Calculated properties

Cd2SnS4 (space group Imma), compare: mixture by PBE against the same mixture -> ΔE_PBE vs. competing-phase mixture 52 meV/atom
CuZr₂Sb₃ (space group P4̄m2, No. 115), compare: mixture by PBE against the same mixture -> ΔE_PBE vs. competing-phase mixture 53 meV/atom
KCaO6(O2) (space group I-4c2), compare: mixture by PBE against the same mixture -> ΔE_PBE vs. competing-phase mixture 74 meV/atom
Ba2LuTaO6 (space group Fm-3m), compare: mixture by PBE against the same mixture -> ΔE_PBE vs. competing-phase mixture -64 meV/atom
TcCsH₈ (space group Cc, No. 9), compare: mixture by PBE against the same mixture -> ΔE_PBE vs. competing-phase mixture 59 meV/atom
CsSrBr₃ (cesium strontium bromide) (space group Pnma, No. 62), compare: mixture by PBE against the same mixture -> ΔE_PBE vs. competing-phase mixture -27 meV/atom
AuBaO₂Br (space group Ama2, No. 40), compare: mixture by PBE against the same mixture -> ΔE_PBE vs. competing-phase mixture 218 meV/atom
Hf2Zr3N6 (space group C2/m), compare: mixture by PBE against the same mixture -> ΔE_PBE vs. competing-phase mixture 20 meV/atom